crystal & space group & system & expt. & theory & remark & result \\
\hline
Al2InN3 & Cmc2_1, #36 & under uniaxial strain of +1.5% in the [001] direction & - & r2SCAN+rVV10 & - & directionally averaged hole effective mass (harmonic mean) 0.740 mₑ \\
NaScSe2O6 & Pnma & - & - & r²SCAN & - & directionally averaged hole effective mass (harmonic mean) 1.872 mₑ \\
AgBP2S6 & - & two-dimensional structure, both in-plane lattice constants changed by -1.5% & - & PBE & - & directionally averaged hole effective mass (harmonic mean) 0.892 mₑ; strain energy 3.090 meV per atom; average in-plane stress σ_2D (+ tensile, − compressive) -1.005 N/m \\
TiZrHfSiO8 & I-4m2, #119 & ε_biax = +2% in the (110) plane & - & PBE & - & directionally averaged hole effective mass (harmonic mean) 4.042 mₑ; strain energy 7.871 meV per atom; avg. in-plane stress (+ = tension) 5.453 GPa \\
rutile GeO2 & - & at 3 GPa & - & PBEsol & - & directionally averaged hole effective mass (harmonic mean) 1.250 mₑ \\
InSbSeTe2 & - & two-dimensional structure, both in-plane lattice constants changed by +6% & - & revPBE & - & directionally averaged hole effective mass (harmonic mean) 0.794 mₑ; strain energy 49.61 meV per atom; average in-plane stress σ_2D (+ tensile, − compressive) 3.565 N/m \\
WSSe & Cm, #8 & - & - & GFN1-xTB (tight binding) & - & directionally averaged hole effective mass (harmonic mean) 0.726 mₑ \\
ReO3-type WO3 & - & under uniaxial strain of -2% in the [110] direction & - & r²SCAN & - & directionally averaged hole effective mass (harmonic mean) 1.644 mₑ; strain energy 4.358 meV per atom; uniaxial stress (+ tensile, − compressive) -4.851 GPa \\
GaNbO4 & C2/m & - & - & LDA & doubtful & directionally averaged hole effective mass (harmonic mean) 2.748 mₑ \\
Zr3HfO8 & P-42m, #111 & - & - & AM05 & doubtful & directionally averaged hole effective mass (harmonic mean) 1.566 mₑ \\
Al4Ga3ScN8 & Cm, #8 & - & - & r²SCAN & doubtful & directionally averaged hole effective mass (harmonic mean) 1.424 mₑ \\
LuRbAsI & R3m, #160 & at 4 GPa & - & r²SCAN & - & directionally averaged hole effective mass (harmonic mean) 0.876 mₑ \\
Mo2W2Se5Te3 & P3m1, #156 & uniaxial strain ∥ [11-20]: -3%, transverse dimensions constant & - & rev-vdW-DF2 & doubtful: the gap is so narrow that the bands may be inverted & directionally averaged hole effective mass (harmonic mean) 1.954 mₑ \\
LiBSe2 & Cm, #8 & - & - & PBE & doubtful: it relaxed to a cell whose proportions differ from the given one's by over 8% & directionally averaged hole effective mass (harmonic mean) 0.497 mₑ \\
Ti3SiO8 & C2/m, #12 & - & - & PBE & - & directionally averaged hole effective mass (harmonic mean) 2.155 mₑ \\
Al4TeSe2S & - & two-dimensional structure & - & PBEsol & - & directionally averaged hole effective mass (harmonic mean) 0.233 mₑ \\
Sc5GaN6 & P-6m2 & - & - & LDA & - & directionally averaged hole effective mass (harmonic mean) 0.316 mₑ \\
CsCdF2I & Pmmm & - & - & PBE+D3(BJ) & - & directionally averaged hole effective mass (harmonic mean) 0.687 mₑ \\
24R-SiC & R3m & +3% biaxial strain in the (0001) plane, other dimensions held & unstrained SiC (4H, P63mc): hole mass = 1 m_e (density-of-states) & optB88-vdW & - & directionally averaged hole effective mass (harmonic mean) 0.523 mₑ \\
Ti2CaBaO6 & Amm2, #38 & - & - & PBE & - & directionally averaged hole effective mass (harmonic mean) 1.323 mₑ \\
GeSi5N8 & I-4 & +3% biaxial strain in the (110) plane & - & GFN1-xTB (tight binding) & doubtful & directionally averaged hole effective mass (harmonic mean) 2.251 mₑ \\
Al2B3N4P & Imm2 & +1.12% shear strain between [001] and [100] & - & revTPSS & doubtful & directionally averaged hole effective mass (harmonic mean) 0.403 mₑ \\
GeSi5C6 & P3m1 & - & - & SCAN & - & directionally averaged hole effective mass (harmonic mean) 0.577 mₑ \\
AlIn4P5 & R3m, #160 & under uniaxial strain of -1% in the [0001] direction & - & r2SCAN+rVV10 & - & directionally averaged hole effective mass (harmonic mean) 0.230 mₑ \\